Y3BiO6 in Ibca, orthorhombic
functional: r2SCAN+rVV10
crystallographic density Dx: 6.18 g/cc
energy relative to the most stable decomposition products: 44 meV per atom
atomisation energy per atom: 6.51 eV atom⁻¹

LaNi6Si4 in P-6m2, hexagonal
functional: r²SCAN
crystallographic density Dx: 7.01 g/cc
energy relative to the most stable decomposition products: 49 meV per atom
atomisation energy per atom: 5.20 eV atom⁻¹
Fermi-level density of states: 0.54 per eV per atom